Computed values

1. HCOO* → HCO* + O* on W(110): r2SCAN+rVV10//rev-vdW-DF2 (remark: the same calculation in rev-vdW-DF2 missed its lab check; the saddle has no imaginary mode on a rigid slab; the saddle is mainly another motion than the bond's breaking) activation energy from the adsorbed reactant 0.24 eV
2. a-Ta2O5 with an OH site density of 4.7 sites/nm², reaction HfCp2Cl2 → HfC10H10Cl* + Cl* (HfCp2Cl2 = dichlorobis(cyclopentadienyl)hafnium), cell footprint 1.27 nm²: r2SCAN+rVV10 (remark: one patch of a glass that a learned potential made; the slab has a lower form) dTS(Hf–Cl) of the bond cleaved in the reaction 2.52 Å, lower bound on the saddle-point imaginary frequency 27 1/cm
3. α-GaN, point defect N(Ga), total magnetization (μB): 1 for q = +3, 0 for q = +2: r2SCAN meta-GGA (remark: one charge would lose its carrier to a band; this method missed its lab check) (2+/3+) charge transition level above the VBM -0.17 eV, (2+/3+) charge transition level below the CBM 2.54 eV
4. amorphous multicomponent oxide with In, Ga and Zn cations in a mole ratio of 5:1:3, O atom (bonded to 2 In, 1 Ga and 1 Zn; 3.82 Å from the defect) at an O vacancy (charge +2; the missing O was bonded to 3 In and 1 Zn; nearest metals In at 2.3 Å, In at 2.3 Å, Zn at 2.6 Å, In at 2.6 Å and In at 3.7 Å): r2SCAN meta-GGA (remark: such values missed their lab check; a learned potential made the glass) ¹⁷O C_Q 1.97 MHz, asymmetry parameter η of the electric field gradient tensor 0.46
5. the gas-phase dissociation SiMe2(OiPr)⁻ → SiMe2⁻ + OiPr: ωB97M-V//ωB97X-D3(BJ) (remark: not checked against measurements) reaction energy for dissociation at 0 K 4.42 eV
6. interstitial H near the a-HfO2/a-InGaZnO4 interface, 6.8 Å into the amorphous InGaZnO4 from interface 1, bonded to 1 O at charge +1, bonded to 1 O at charge -1, Fermi level at the VBM of amorphous InGaZnO4, against H2 molecules: HSE06 hybrid DFT (remark: one site in one model; not checked against measurements) defect formation energy in charge state +1 -3.30 eV
7. gas-phase ion-pair formation e⁻ + BMe(OMe)2 → B(OMe)2⁺ + CH3⁻ + e⁻: r2SCAN-D4//ωB97X-D3(BJ) (remark: not checked against measurements) reaction threshold energy from thermochemistry at 0 K 10.49 eV
8. nonpolar o-phase (Pbcn) ZrO2 (100) film with 4 layers of metal ions and vacuum on both sides, bare slab, Miller indices for a 5.0 × 5.6 × 5.2 Å cell: r2SCAN+rVV10 (remark: not checked against measurements; the Pbcn crystal isn't quite a minimum; the film left that phase as it relaxed, and what it became depends on the search) mean QTAIM charge of the cations in cation plane 1 from the surface (top and bottom averaged) 2.58 e, mean QTAIM charge of the cations in cation plane 2 from the surface (top and bottom averaged) 2.66 e
9. amorphous In2O3, O atom (bonded to 3 In; 3.00 Å from the defect) at an O vacancy (charge 0; the missing O was bonded to 4 In; nearest metals In at 2.0 Å, In at 2.0 Å, In at 2.4 Å, In at 2.7 Å and In at 4.0 Å): r2SCAN meta-GGA (remark: such values missed their lab check; a learned potential made the glass; it may ionize in a larger cell) ¹⁷O C_Q 6.21 MHz, asymmetry parameter η of the electric field gradient tensor 0.16
10. Mo(110), with half a layer of O in threefold hollows (2×1), surface Mo atom (bonded to O and 10 Mo, and to F and N of the adsorbate; 1.1 Å below the adsorbate-free surface's top heavy atom) beside reacted NF3 (split into N (on Mo) and 3 × F (on Mo)), coverage 0.89 per nm²: r2SCAN ΔSCF on r2SCAN+rVV10 geometries (remark: its lab check passed, but had no case like this; other products may be lower) Mo 3d5/2 BE (vs. EF, one-point calibration to experiment) 228.30 eV, EB(Mo 3d5/2) − EB(substrate Mo 3d5/2) 0.41 eV, initial-state part of BE(Mo 3d5/2) − BE(substrate Mo 3d5/2) 0.60 eV, screening component of the substrate-referenced molybdenum 3d5/2 binding-energy shift -0.19 eV
11. gas-phase dissociative ionization e⁻ + Zr(OMe)4(CO) → Zr(OMe)3(CO)⁺ + OCH3 + 2 e⁻: r2SCAN-D4//ωB97X-D3(BJ) (remark: not checked against measurements) reaction threshold energy from thermochemistry at 0 K 9.61 eV
12. the reaction CH3CHCHC* → CH2CHCHC* + H* on Rh(111): optB88-vdW//rev-vdW-DF2 (remark: the same calculation in rev-vdW-DF2 missed its lab check) activation energy from the adsorbed reactant 0.47 eV